Crystal	Symmetry	System	Theory	Remark	Surface energy [J/m²]
Ta₆CrRu	I4/mmm, no. 139	(100) surface, t_film = 11.2 Å	r2SCAN	-	2.9
Tl₂PtCl₄Br₂	I4/mmm, no. 139	(101) surface, t_film = 17.1 Å	PET-MAD-S 1.6 (machine-learned potential)	-	0.1
Ag2Cu7	R-3	(11-20) surface, 9.1 Å film	PBEsol	-	1.5
MgZn₂	C2/c, no. 15	(001) surface, t_film = 9.6 Å	LDA	doubtful: it includes the strain energy of another functional's geometry	0.6